Computed values

trigonal HfPtS4 (space group P-3m1), +1% biaxial strain in the (0001) plane by SevenNet-0+D3(BJ) (machine-learned potential) -> cell volume per atom 19.5 Å³ per atom
monoclinic HfPtSe2Te2 (space group C2/m) by rVV10 -> cell volume per atom 26.2 Å³ per atom